Computed values

* Nb6PtGa in Pm-3: DFT (r2SCAN) calculated density 9.891 g/cm^3, average nearest-neighbor distance ⟨d_NN⟩ 2.634 angstrom, lattice parameter along the a axis 5.168 angstrom, average distance from the Nb site to its 14 nearest neighbors 3.003 angstrom
* Mo3W5 in I-4m2, on the lattice of Nb3W5: DFT (r2SCAN) average nearest-neighbor distance ⟨d_NN⟩ 2.779 angstrom, average distance from the Mo site to its 8 nearest neighbors 2.779 angstrom
* MgAuZn2Se4 in I-42m, -1.2% biaxial strain in the (001) plane: PET-OMAD-S (machine-learned potential) (remark: without LO-TO splitting) maximum zone-center phonon frequency (no LO-TO splitting) 292 cm⁻¹
* MgCd2Zn4O7 in Cm, +1% biaxial strain parallel to (001), zero out-of-plane strain: PBE0 theoretical lowest direct bandgap 3.084 eV, E_strain 2.424 meV atom⁻¹, average in-plane normal stress (+ tensile, − compressive) 3.534 GPa